Simulation summary

With RPBE ΔSCF on r2SCAN+rVV10 geometries, we obtain for a surface Ru atom (bonded to H, 6 Al and 4 Ru, and to Al of the adsorbate; 0.1 Å above the adsorbate-free surface's top heavy atom; one of 2 alike) beside intact adsorbed AlH3(NMe3) on pristine RuAl(110) (coverage = 1.00/nm2) (remark: its lab check passed, but had no case like this; partly dissociated, with a bond stretched by over 18%) a core-level Ru 3d5/2 binding-energy shift (relative to the substrate's own line) of 0.29 eV.
Calculations on a Ru atom (in a molecule with no bond to the surface; bonded to 10 C) of intact adsorbed (2,4-dimethylpentadienyl)(ethylcyclopentadienyl)ruthenium on (101) surface of α-cristobalite SiO$_{2}$ with a single-silanol density of 4.9 nm⁻² (coverage = 0.61/nm2) with HSE06 ΔSCF on r2SCAN+rVV10 geometries (remark: not checked against measurements; less sure for a transition metal in a compound) yield a core-level Ru 3d5/2 binding-energy shift (relative to Ru bonded to 10 C in gaseous Ru(EtCp)(dmpd)) of 0.38 eV.